Simulation summary

With r2SCAN ΔSCF, we obtain for a Ga atom (with a share of the trapped electrons; neighbours O at 1.82, 1.84 and 1.90 Å; nearest metal In at 2.90 Å; 1.59 Å from the defect) at an O vacancy (charge 0; the missing O was bonded to 2 In and 1 Ga; nearest metals Ga at 1.6 Å, In at 1.8 Å, In at 1.9 Å, In at 3.1 Å and Ga at 3.3 Å) in In-Ga-Zn oxide (amorphous, 4:2:3 metal atomic ratio) (remark: not checked against measurements; a learned potential made the glass) an EB(Ga 2p) − ⟨EB(Ga 2p, defect-free film)⟩ of -0.06 eV.
With RPBE//r2SCAN+rVV10, we obtain for a neutral B atom on Ga's site in H-covered 2×2 GaN(0001) with adsorbed N adatoms (A = 1.05 nm² per surface cell) (remark: r2SCAN+rVV10 missed its lab check) a segregation energy from the fifth atomic layer to the top atomic layer (a covered site) (negative if favourable) of -0.64 eV and a total-energy difference E3 − E5 for segregation from the fifth to the third atomic layer of -0.24 eV.
With r2SCAN+rVV10, we obtain for butyl(dimethylamino)dimethylsilane adsorbed on amorphous SiO2 with 4.1 OH per nm² (1.45 nm² cell) (remark: not checked against measurements; one patch of a glass that a learned potential made; the slab has a lower form) an energy change on adsorption of the intact molecule (negative if bound) of -1.21 eV.
With RPBE on rescaled PBEsol geometries, we obtain for the solute Ag on the (111) surface of Ni (Fm-3m) (unreconstructed, with the A step (close-packed, with a square microfacet), on the vicinal (557) surface with terraces 12.0 Å wide, one Ag per 7.3 Å of step, with Ag in place of a step-edge Ni atom) a μ(Ag) of 0.0 μB.